Simulation summary

| Compound | Symmetry | Case | Method | Result |
|---|---|---|---|---|
| zinc telluride (ZnTe) | Cmcm, orthorhombic | using the MnTe cell parameters | GGA-PBEsol | mean nearest-neighbor separation 2.751 Å |
| Mg2Cd3SeTe4 | Cm | on the lattice of Mg2Zn3SeTe4 | GGA-PBE | mean nearest-neighbor separation 2.661 Å; average of the 4 shortest interatomic distances from the Cd site 2.717 Å |
| CoRuSi$_2$ | Pmm2, orthorhombic | using the CoNiSi$_2$ cell parameters | GGA-PBE | mean nearest-neighbor separation 2.285 Å; average of the 6 shortest interatomic distances from the Ru site 2.391 Å |
| Zr$_5$AgSb$_3$ | P6$_3$/mcm, hexagonal | under uniaxial strain of +1.6% in the [11$\bar{2}$0] direction, other dimensions fixed | GGA-PBE | mean nearest-neighbor separation 2.927 Å; minimum distance from Sb to its nearest neighbors 2.978 Å; longest Sb–neighbour distance in the first coordination sphere 3.141 Å |
| MnBi$_2$S$_4$ | - | freestanding sheet, biaxial strain ε$_∥$ = +1% | GGA-PBEsol | mean nearest-neighbor separation 2.659 Å; thickness between the outermost atoms 9.412 Å; minimum distance from S to its nearest neighbors 2.607 Å; longest S–neighbour distance in the first coordination sphere 2.697 Å |
| VPt3Se8 | P-3m1 | +2% uniaxial strain along [1-100], other dimensions held | PBE+D3(BJ) | mean nearest-neighbor separation 2.525 Å; minimum distance from Pt to its nearest neighbors 2.511 Å; longest Pt–neighbour distance in the first coordination sphere 2.544 Å |
| filled skutterudite NaFe$_4$Sb$_{12}$ | - | +4.5% biaxial strain in (001), no Poisson relaxation | GGA-PBE | mean nearest-neighbor separation 2.671 Å; minimum distance from Sb to its nearest neighbors 2.584 Å; longest Sb–neighbour distance in the first coordination sphere 2.665 Å |
| ordered Mg$_{0.5}$Zn$_{0.5}$O | R$\bar{3}$m, rhombohedral | +3.6% shear, axes [11$\bar{2}$0] and [1$\bar{1}$00] | GGA-PBE | mean nearest-neighbor separation 2.119 Å; minimum distance from Mg to its nearest neighbors 2.102 Å; longest Mg–neighbour distance in the first coordination sphere 2.164 Å |